Simulation summary

DFT-r2SCAN predicts that a neutral interstitial O atom (O$_{i}$) in CrMn$_2$Pt in P4/mmm, no. 123 (32-atom host supercell) has a density of states within about 0.4 eV of the Fermi level of 0.959 states/eV per atom, a spin polarisation near the Fermi level of 17.81 % and a largest spin moment on one atom of 3.936 μB.
HISS predicts that a 2D form of InSb$_3$STe$_5$ in Cm, no. 8 (2-layer) has a calculated smallest direct gap of 0.920 eV.
r2SCAN+SOC predicts that ordered MgHf$_{0.5}$Zr$_{1.5}$In in Fmmm, no. 69 (remark: doubtful: it includes the strain energy of another functional's geometry) has an energy of mixing from MgZr2In and MgHf2In in the P4/mmm structure of -1.055 meV/atom.
DFT-PBEsol gives a neutral Si-on-Fe antisite (SiFe) (14-fold site) in Fe$_5$Al$_2$Si in Fmmm, no. 69 (32-atom host supercell) a mean outward shift of the defect site's first shell of neighbours of 0.022 Å and a largest shift of a host atom of 0.152 Å.
DFT-PBEsol gives an Ag-on-Cd substitution (AgCd) (next to 1 S and 3 Se) in Cd$_5$HgS$_2$Se$_4$ in P3, no. 143 (site fraction 1/15) (remark: doubtful) a net spin moment of the cell of 0.499 μB and a largest spin moment on one atom of 0.068 μB.
DFT-r2SCAN gives a neutral missing Te atom (VTe) in Ca$_2$TeO$_5$ in C2/c, no. 15 (32-atom host supercell) a net spin moment of the cell of 2 μB and a largest spin moment on one atom of 0.543 μB.
DFT-r2SCAN predicts that a neutral missing Ba atom (VBa) (site 2 of 2) in KBa$_4$Bi$_3$O in I4/mcm, no. 140 (36-atom host supercell) has a mean outward shift of the defect site's first shell of neighbours of 0.737 Å and a largest shift of a host atom of 0.737 Å.
DFT (LDA) predicts that the HfSeTe (001) surface in F$\bar{4}$3m, no. 216 (10.9 Å thick layer) has an electron affinity of 5.34 eV.
TM gives the (100) face of cherepanovite (RhAs) (14.1 Å thick layer) a density of states within about 0.2 eV of the Fermi level of 0.561 states/eV per atom.
DFT-PBEsol gives the OsRuP$_4$ (110) surface in P2/m, no. 10 (12.6 Å thick layer) a calculated band gap of 0.00 eV.
DFT (LDA) gives a Sn-on-Ni substitution (SnNi) in Ti$_3$NiS$_6$ in P$\bar{3}$1c, no. 163 (site fraction 1/4) a density of states within about 0.4 eV of the Fermi level of 0.458 states/eV per atom.
r2SCAN+SOC gives a Hf-on-Y substitution (HfY) (next to 3 N) in Y$_8$CN$_3$ in R$\bar{3}$m, no. 166 (site fraction 1/32) a density of states within about 0.4 eV of the Fermi level of 0.679 states/eV per atom.
HISS predicts that Au$_3$CuIn in Pmmn, no. 59 has a density of states within about 0.2 eV of the Fermi level of 0.266 states/eV per atom.
DFT-r2SCAN predicts that a neutral missing Ba atom (VBa) in BaCoS$_2$O$_8$ in R$\bar{3}$, no. 148 (48 atoms per supercell, pure elements as reference) has a defect formation energy of 9.24 eV.
BLYP gives CsRbAuP in Ama2, no. 40 a mean electron mass of 0.33 electron masses.
DFT-PBEsol gives Mn substituting for Cu in Rh2CuSi in Fm-3m (1 in 8) a density of states within about 0.4 eV of the Fermi level of 0.425 states/eV per atom, a spin polarisation near the Fermi level of 6.89 %, a net spin moment of the cell of 4.613 μB and a largest spin moment on one atom of 3.516 μB.
DFT-PBEsol predicts that NbGa$_5$Se$_9$ in P1, no. 1 (mid pair) has a net spin moment of the cell of 3.996 μB, a largest spin moment on one atom of 1.053 μB and an interaction energy of the pair (negative for attraction) of 0.006 eV.
DFT-r2SCAN gives the NaLi$_2$LaP$_2$ (11$\bar{2}$0) surface in P$\bar{3}$m1, no. 164 (4.3 Å thick layer) an ionization potential of 3.79 eV.
r2SCAN+D3(BJ) predicts that the (10-11) surface of Cu2SnP2 in P-3m1 (5.9 Å film) has a calculated band gap of 0.00 eV.
DFT-r2SCAN predicts that Cr substituting for V in BaVS2O8 in R-3 (1 in 4) has a net spin moment of the cell of 13 μB and a largest spin moment on one atom of 3.399 μB.
r2SCAN+rVV10 gives a Zr-on-vanadium substitution (Zr$_{V}$) (next to 1 Rh and 13 V) in V$_7$Rh in I4/mmm, no. 139 (site fraction 1/28) a density of states within about 0.4 eV of the Fermi level of 1.002 states/eV per atom.
r2SCAN+SOC gives a neutral missing Cu atom (VCu) (12-fold site) in Ag$_2$Cu in P$\bar{3}$m1, no. 164 (36-atom host supercell) a density of states within about 0.4 eV of the Fermi level of 0.272 states/eV per atom.
DFT-HSE06 gives the TaNb$_2$W$_2$Mo (010) surface in Amm2, no. 38 (4.5 Å thick layer) a density of states within about 0.2 eV of the Fermi level of 0.975 states/eV per atom.
DFT-PBEsol gives MoCo2Al in Fm-3m an elastic Debye temperature of 445.3 K.